Calculated properties

[r²SCAN] ZrFe4Si2 (Pnnm): (ρλ)_max (worst transport axis) = 18.3 ×10⁻¹⁶ Ω m², degree of spin polarization of the current = 39 %